Simulation summary

With GGA-PBEsol, we obtain for MgPtIn (I4mm) a DOS within ~0.2 eV of E_F of 0.288 states/eV per atom, an average Fermi velocity of 8.901 10⁵ m/s, a G_VRH of 34.64 GPa, an isotropic Young's modulus in the Voigt–Reuss–Hill (VRH) scheme of 93.87 GPa, an elastic stiffness coefficient c11 of 124.7 GPa and an elastic stiffness coefficient c12 of 112.4 GPa. Calculations on TiMo3Si2 (Fmm2) with GGA-PBEsol yield a B_0 of 229 GPa. With PBEsol+DMFT, we obtain for MnCo2Pt (P4/mmm) a maximum PM-phase persistent d-shell moment of 3.623 μB and a max. d-shell μ_inst of 3.780 μB. Calculations on Be2Cd2S3Se (P3m1) with GGA-PBEsol yield an elastic-constant Debye temperature T_D of 307.2 K. With r²SCAN, we obtain for SrAuCuSi2 (I-4m2) a computed bandgap of 0.00 eV. Calculations on BaHfV2O8 (P-3m1) (+2% biaxial strain in the (10-10) plane, other dimensions held) with optB88-vdW+U yield a computed E_g (direct) of 3.281 eV. With GGA-PBEsol, we obtain for CuInAl2Ga2O8 (Imm2) a formation energy of -2.07 eV/atom. With r²SCAN, we obtain for Ta2ZrMoP4 (P3m1) a crystallographic density D_x of 8.670 g/cm^3, a mean nearest-neighbour distance of 2.517 Å, a lattice parameter a of 3.335 Å, a unit cell dimension c of 13.38 Å and an average nearest-neighbor distance at the 6-coordinate Zr site of 2.673 Å. With SCAN, we obtain for MgRh2PdB (P4/mmm) a formation energy of -0.47 eV/atom. With GGA-PBEsol, we obtain for NbIrPb (F-43m) a mean atomic volume of 20.3 Å^3/atom. With HSE06, we obtain for BiMoN3 (Cmcm) a lattice parameter a of 3.504 Å, a b of 13.46 Å, a unit cell dimension c of 6.144 Å, a crystallographic density D_x of 7.953 g/cm^3, a mean nearest-neighbour distance of 1.913 Å and a minimum distance from Mo to its nearest neighbors of 1.790 Å. Calculations on IrPd (P-6m2) with PET-OMAD-S (machine-learned potential) yield a mean atomic volume of 14.3 Å^3/atom. Calculations on hexagonal PtSn (+1.5% biaxial strain in the (0001) plane) with SG4 yield a DOS within ~0.2 eV of E_F of 0.370 states/eV per atom, an average Fermi velocity of 9.832 10⁵ m/s, an elastic strain energy of 7.807 meV per atom and a mean in-plane stress σ_∥ (positive = tensile) of 3.920 GPa. Calculations on Mn3HgTe4 (P1) (+3% uniaxial strain along [010]) with PET-OMat-S (machine-learned potential) yield a mean atomic volume of 33.5 Å^3/atom. Calculations on Hf2V2CN2 (Imm2) (on the lattice of Hf2Nb2CN2) with r2SCAN+SOC yield a DOS within ~0.2 eV of E_F of 0.542 states/eV per atom. Calculations on Zn2STe (P3m1) (-1.2% biaxial strain in the (11-20) plane) with HSE06 (remark: without LO-TO splitting) yield a highest Γ-point phonon frequency of 335 cm⁻¹. Calculations on Zr4Si2CN (P-3m1) with HISS (remark: without LO-TO splitting) yield a highest Γ-point phonon frequency of 592 cm⁻¹. Calculations on TaNb2P3 (I41md) with GGA-PBEsol yield a mean atomic volume of 15.5 Å^3/atom. Calculations on ScGa2Al2N5 (R3m) with r²SCAN yield a formation energy of -1.21 eV/atom. With GGA-PBEsol, we obtain for In6AlP7 (I-4m2) an elastic stiffness coefficient c13 of 54.78 GPa, an elastic stiffness coefficient c33 of 97.41 GPa, an elastic stiffness coefficient c44 of 44.68 GPa, a Poisson's ratio (Voigt–Reuss–Hill average) of 0.291, a hardness (Vickers, empirical estimate) of 5.099 GPa and an aggregate compressional wave velocity V_P of 5.047 km/s. With LDA, we obtain for In5GaAs6 (C222) (remark: doubtful: it includes the strain energy of another functional's geometry) a formation energy of -0.22 eV/atom. With DD-r2SCANH, we obtain for Na3InI2Cl4 (P-1) (+3% biaxial strain in the (001) plane, other dimensions held) a computed E_g (direct) of 4.704 eV. Calculations on RuAl5 (P2/m) with PET-OMat-S (machine-learned potential) yield a B_0 of 112 GPa. With r²SCAN, we obtain for Ba3SrN4I2 (P1) a lowest optical-branch frequency at the BZ center (negative for an imaginary mode) of 53.37 cm⁻¹.